formula	symmetry	functional	remark	formation energy [eV per atom]	measured
ScAgSe2	P212121	DFT (LDA)	doubtful: it includes the strain energy of another functional's geometry	-1.05	-
Sc-Ag-Zn compound ScAgZn2	Fm-3m, cubic	PET-OMat-S (machine-learned potential)	-	-0.29	-
W2Pt3Pd	Pmm2	r2SCAN+rVV10	doubtful: it includes the strain energy of another functional's geometry	-0.28	-
manganese platinum antimonide MnPt3Sb8	R-3, rhombohedral	MACE-MPA-0 (machine-learned potential)	not the ground state	-0.35	-
Zr-Pt-Ga compound Zr2PtGa2	P4/mbm, tetragonal	DFT-PBEsol	-	-0.87	-
Zn4P2BrCl	I-4, tetragonal	PBEsol+D3(BJ)	-	-0.45	-
Cu4In2Al2S6TeSe	P1, triclinic	DFT-PBEsol	-	-0.58	-
Ba-Sr-In compound Ba2SrIn	I-4, tetragonal	PET-OMat-S (machine-learned potential)	-	-0.21	-
Ca3HfTi2Ir3Ga3	Imm2	AM05	doubtful: it includes the strain energy of another functional's geometry	-0.41	-
Au-In-Sn compound Au4In5Sn3	I-42m, tetragonal	BEEF-vdW	doubtful: it includes the strain energy of another functional's geometry	-0.12	-
CaGa4	C2/m	DFT-PBEsol	-	-0.40	-
rubidium potassium copper phosphide Rb3K2CuP2	R-3m, rhombohedral	WC	-	-0.26	-
mercury zinc sulfide HgZn2S3	R3m, rhombohedral	r2SCAN+SOC	doubtful: it includes the strain energy of another functional's geometry	-0.72	-
ordered Hf0.125Zr0.875Si	Cm, monoclinic	PET-MAD-S 1.6 (machine-learned potential)	-	-0.98	-
calcium lanthanum gallium sulfide CaLaGaS4	P2_1/m, monoclinic	DFT-PBEsol	-	-1.62	-
VPd2Cu	P4/mmm	DFT-PBEsol	-	-0.20	-
Cu2ZnSiS3Te	Cm, monoclinic	DFT-HSE06	-	-0.55	-
barium silver vanadium telluride BaAgVTe3	P2_1/m, monoclinic	DFT-PBEsol	-	-0.70	-
cupric tungstate	P2_1/c, monoclinic	DFT-PBEsol	not the ground state	-1.55	CuWO4 (P-1): formation enthalpy = -1105 kJ/mol, or -1.9088 eV/atom (298 K)
Hf-Rh-Ni-Ga compound Hf3Rh2NiGa3	P-62m, hexagonal	DFT-PBEsol	-	-0.79	-
Zr-Ti-Al compound Zr2TiAl3	P6_3/mmc, hexagonal	DFT-HSE06	doubtful: it includes the strain energy of another functional's geometry	-0.48	-
Li2MnBr2Cl2	Pmm2, orthorhombic	SCAN	doubtful: it includes the strain energy of another functional's geometry	-1.74	-
calcium iridium oxide CaIr2O6	P-31m, trigonal	DFT-r2SCAN	-	-1.39	-
ZrPt2S2Se4	Cm, monoclinic	r2SCAN+D3(BJ)	-	-0.84	-